When Gd5Bi3 [Pnma, #62] is calculated with r²SCAN+rVV10, the volume is 30.0 Å^3/atom.
When Sr2Pt3AuSb4 [P-4m2, #115] is calculated with DFT-r2SCAN, the volume is 23.9 Å^3/atom.